DFT results

formula & symmetry & case & method & remark & energy relative to the P63/mmc order [meV/atom] \\
\hline
LiTaO2 & P3m1 & P3m1 order with 25% unlike pairs & SCAN & doubtful: it includes the strain energy of another functional's geometry & 585.9 \\
Lu2AsTe & P-6m2 & - & HSE06 & doubtful: it includes the strain energy of another functional's geometry & 115.2 \\